Computed values

Within r²SCAN, fluorite-type NpH2 is found to have an interband ε2 at 3 eV of 6.0 and an interband ε2 at 5 eV of 3.7.